HfZrO4 (Pc), La on Zr's site next to Ti on Hf's site, polar orthorhombic phase, Hf and Zr in alternate (001) planes, charge 0, spin 1/2, about C1 symmetry, nucleus: O with 1 Ti at 1.92 Å, 1 O at 2.13 Å, 1 Zr at 2.13 Å and 1 La at 2.39 Å, 2.13 Å from the atom with the most spin; r2SCAN on HSE06 geometries (remark: a lower, rearranged state exists; in a test radical the isotropic part was over 25% off the all-electron value); isotropic ¹⁷O hyperfine coupling a: -71.5 MHz; axial ¹⁷O hyperfine coupling b (A∥ = a + 2b): -63.2 MHz
ferroelectric orthorhombic hafnium oxide, magnesium replacing hafnium neighboring an oxygen-site vacancy (Mg_Hf–V_O), charge +1, spin 1/2, on the O site with 3 Hf at a mean 2.10 Å, about C1 symmetry, nucleus: O with 3 Hf at 2.04 to 2.23 Å, 2.56 Å from the atom with the most spin; r2SCAN on HSE06 geometries (remark: this charge is never the stable one; the electron may be partly the host's own; in a test radical the isotropic part was over 25% off the all-electron value); isotropic ¹⁷O hyperfine coupling a: -19.7 MHz; axial ¹⁷O hyperfine coupling b (A∥ = a + 2b): -17.8 MHz
cubic yttrium oxide (Ia-3), calcium replacing yttrium neighboring hafnium replacing yttrium (Ca_Y–Hf_Y), charge +1, spin 1/2, on the Y site with 6 O at a mean 2.28 Å and the Y site with 6 O at a mean 2.28 Å, about C1 symmetry, nucleus: O with 3 Y at 2.30 to 2.53 Å and 1 Ca at 2.51 Å, with the most spin; DD-PBE0 on HSE06 geometries; isotropic ¹⁷O hyperfine coupling a: -36.7 MHz; axial ¹⁷O hyperfine coupling b (A∥ = a + 2b): -119 MHz; quadrupole coupling eQVzz/h of ¹⁷O: -15.3 MHz; net spin on the atom (in its Voronoi cell): 0.817 electrons
monoclinic zirconia (P2_1/c), carbon replacing oxygen neighboring scandium replacing zirconium (C_O–Sc_Zr), charge 0, spin 1/2, on the O site with 3 Zr at a mean 2.09 Å, about C1 symmetry, nucleus: O with 1 C at 1.41 Å, 1 Sc at 2.12 Å and 2 Zr at 2.14 to 2.76 Å, 1.41 Å from the atom with the most spin; DD-PBE0 on HSE06 geometries (remark: this charge is never the stable one); isotropic ¹⁷O hyperfine coupling a: -7.25 MHz; axial ¹⁷O hyperfine coupling b (A∥ = a + 2b): -15.1 MHz; quadrupole coupling eQVzz/h of ¹⁷O: -7.69 MHz; net spin on the atom (in its Voronoi cell): 0.091 electrons
alpha-Al2O3 (R-3c), Bi on Al's site, charge +1, spin 1/2, about C3 symmetry, nucleus: O with 3 Al at 1.84 to 1.98 Å and 1 Bi at 2.08 Å, 2.08 Å from the atom with the most spin, mean of 3 alike; DD-PBE0 on HSE06 geometries; isotropic ¹⁷O hyperfine coupling a: -77.7 MHz; axial ¹⁷O hyperfine coupling b (A∥ = a + 2b): -32.7 MHz; net spin on the atom (in its Voronoi cell): 0.176 electrons
cubic boron nitride, carbon replacing boron neighboring oxygen replacing nitrogen (C_B–O_N), charge -1, spin 1/2, about Cs symmetry, nucleus: O with 3 B at 1.46 to 1.52 Å, part of the defect, 2.1 Å from the atom with the most spin; r2SCAN on HSE06 geometries (remark: in a test radical the isotropic part was over 25% off the all-electron value); isotropic ¹⁷O hyperfine coupling a: -47.2 MHz; axial ¹⁷O hyperfine coupling b (A∥ = a + 2b): -11.1 MHz
tetragonal SrTiO3 (I4/mcm), vanadium (V, which isn't a vacancy) on Ti's site, charge -1, spin 1, about C1 symmetry, nucleus: O with 1 Ti at 1.85 Å, 1 V at 2.02 Å and 3 Sr at 2.64 to 2.76 Å, 2.02 Å from the atom with the most spin; r2SCAN on HSE06 geometries (remark: some of the distortion may be the host's own; in a test radical the isotropic part was over 25% off the all-electron value); isotropic ¹⁷O hyperfine coupling a: 1.39 MHz; axial ¹⁷O hyperfine coupling b (A∥ = a + 2b): 0.26 MHz
beta-gallium oxide, germanium replacing gallium neighboring magnesium replacing gallium (Ge_Ga–Mg_Ga), charge +1, spin 1/2, on the Ga site with 4 O at a mean 1.84 Å and the Ga site with 6 O at a mean 2.00 Å, about C1 symmetry, nucleus: O with 2 Ga at 1.90 Å and 1 Mg at 2.10 Å, with the most spin; PBEsol on HSE06 geometries; isotropic ¹⁷O hyperfine coupling a: -40.3 MHz; axial ¹⁷O hyperfine coupling b (A∥ = a + 2b): -67.5 MHz; quadrupole coupling eQVzz/h of ¹⁷O: -3.61 MHz; net spin on the atom (in its Voronoi cell): 0.436 electrons
MgO (Fm-3m), N on O's site next to interstitial H, charge +1, spin 1/2, about Cs symmetry, nucleus: O with 6 Mg at 2.07 to 2.16 Å, 2.93 Å from the atom with the most spin, mean of 2 alike; r2SCAN on HSE06 geometries (remark: in a test radical the isotropic part was over 25% off the all-electron value); isotropic ¹⁷O hyperfine coupling a: -11.4 MHz; axial ¹⁷O hyperfine coupling b (A∥ = a + 2b): -12.1 MHz
hafnon (hafnium silicate), lanthanum replacing hafnium neighboring yttrium replacing hafnium (La_Hf–Y_Hf), charge 0, spin 1, about C1 symmetry, nucleus: O with 1 Si at 1.66 Å and 2 Hf at 2.18 to 2.29 Å, 2.26 Å from the atom with the most spin; r2SCAN on HSE06 geometries (remark: the defect's images may have set the spin's place; in a test radical the isotropic part was over 25% off the all-electron value); isotropic ¹⁷O hyperfine coupling a: -31.0 MHz; axial ¹⁷O hyperfine coupling b (A∥ = a + 2b): -26.3 MHz
A-type lanthanum oxide, copper replacing lanthanum (Cu_La), charge +1, spin 1/2, about C1 symmetry, nucleus: O with 5 La at 2.68 to 2.81 Å and 2 O at 2.92 to 2.98 Å, with the most spin; PBEsol on HSE06 geometries (remark: a lower, rearranged state exists); isotropic ¹⁷O hyperfine coupling a: -19.9 MHz; axial ¹⁷O hyperfine coupling b (A∥ = a + 2b): -80.5 MHz; quadrupole coupling eQVzz/h of ¹⁷O: -9.37 MHz; net spin on the atom (in its Voronoi cell): 0.574 electrons
cassiterite (tin dioxide), technetium replacing tin (Tc_Sn), charge 0, spin 3/2, about D2h symmetry, nucleus: O with 3 Sn at 2.06 to 2.07 Å, 3.81 Å from the atom with the most spin, mean of 4 alike; DD-PBE0 on HSE06 geometries; isotropic ¹⁷O hyperfine coupling a: -1.90 MHz; axial ¹⁷O hyperfine coupling b (A∥ = a + 2b): -0.29 MHz; quadrupole coupling eQVzz/h of ¹⁷O: 6.61 MHz; net spin on the atom (in its Voronoi cell): 0.005 electrons